DFT results

Within HISS, a Si dangling bond (backed by three O) near the interface of SiO2 on Si(001) under 1.5% biaxial compression (3.3 Å into the amorphous SiO2 from interface 2) (remark: one site in one model; shallow levels aren't counted) is found to have a most stable defect charge state with the Fermi energy at the top of the silicon valence band of 1 e and a q at E$_{F}$ = E$_{CBM}$ of Si of 0.00 e.
The recoil ejection of F from the surface of Si(111), with one H on each top Si atom, then modified (H replaced by F: 0.9 per nm²) (kick along the outward normal to the F atom, which has 1 F-Si bond to the surface and is outermost, 1.15 nm² cell at 0 K, one trajectory after a recoil of 6.639 eV) was studied in r2SCAN molecular dynamics, where its height of the F atom above its initial position at 6.88 fs equals 0.53 Å, its height of the F atom above its initial position at 15.17 fs equals 1.06 Å, its height of the F atom above its initial position at 24.17 fs equals 1.52 Å, its height of the F atom above its initial position at 36.17 fs equals 2.01 Å and its height of the F atom above its initial position at 51.17 fs equals 2.53 Å.